[HSEsol] KAuSe (potassium gold selenide) in Cmcm, orthorhombic, (0 1 0) surface plane, 4.1 Å thick layer: VBM depth below vacuum = 4.33 eV
[HSE12] MgHg₂S₃ (magnesium mercury sulfide) in Cmc2₁, orthorhombic, (1 0 0) surface plane, 6.1 Å thick layer: VBM depth below vacuum = 6.92 eV
[N12-SX] Ba₂SbSnP(1 0 0) in P2₁/m, monoclinic, 14.7 Å thick layer: VBM depth below vacuum = 2.80 eV
[HLE16] Rb₂PtAs₂ (rubidium platinum arsenide) in Cmcm, orthorhombic, (1 0 0) surface plane, 6.6 Å thick layer: VBM depth below vacuum = 2.32 eV
[HSE06] B₅PAs₃Sb(112̄0) in R3m, rhombohedral, 6.8 Å thick layer: VBM depth below vacuum = 5.64 eV
[PBEsol] Rb2PdF3Cl in Amm2, (110) surface, 7.1 Å film: VBM depth below vacuum = 4.88 eV
[r2SCAN+rVV10] SnGe₂ (tin germanide) in Imma, orthorhombic, (1 1 0) surface plane, 8.0-Å-thick slab passivated with hydrogen: VBM depth below vacuum = 4.93 eV
[r2SCAN] InAl₃Sb₄ (indium aluminum antimonide) in Cm, monoclinic, (0 1 0) surface plane, 11.1 Å thick layer: VBM depth below vacuum = 5.01 eV